Calculated properties

Formula, Case, Theory, Remark, ω_soft (E ∥ a) [1/cm], Soft-mode frequency ωs in the b direction [1/cm], c-axis soft-mode frequency [1/cm], Soft-mode fraction of the ionic dielectric constant along a, "Soft-mode fraction of the ionic dielectric tensor component ε_ion,bb", Relative contribution of the soft mode to the lattice dielectric constant along c
perovskite (CaTiO₃)_8 cell with Bi occupying 1 and Na occupying 1 of the Ca positions, "configuration: lowest-energy found, stress: none, space group: Pm, axes: pseudocubic (a ≤ b ≤ c)", LDA, "the same calculation in r2SCAN+rVV10 missed its lab check; the perovskite cell's tilts and polarity may come from its cation order; the cell is polar, so this may be a frozen ferroelectric's response", 96, 102, 133, 0.16, 0.37, 0.32
(111) MgO/BeO superlattice in the rock-salt structure, "(m, n) = (4, 2) cation planes, stress σ = 0, SG P21/m, pc axes a ≤ b ≤ c", r2SCAN+rVV10, this method missed its lab check, 449, 449, 341, 0.19, 0.19, 0.38